Simulation summary

[r²SCAN] Sc2Ni6Ge (C2/m): magnetic moment = 0.00 μB/atom
[r2SCAN+rVV10] Sn₅Y₁₂S₂₈ (P1, no. 1): magnetic moment = 0.00 μB/atom
[r²SCAN] Zr₅YN₆ (C2/m, no. 12): magnetic moment = 0.00 μB/atom
[r²SCAN] Sr₂LiGe₂ (C2/m, no. 12): magnetic moment = 0.00 μB/atom